baddeleyite-type hafnium oxide, nearest-neighbor Y_Hf–Cu_i pair, charge -1, spin 1/2, about C1 symmetry, nucleus: O with 4 Hf at 2.10 to 2.32 Å, 2.88 Å from the atom with the most spin by r2SCAN on HSE06 geometries (remark: this charge is never the stable one; in a test radical the isotropic part was over 25% off the all-electron value) → a_iso(¹⁷O) -19.4 MHz, uniaxial hyperfine constant b of the oxygen-17 nucleus (A∥ = a + 2b) -7.53 MHz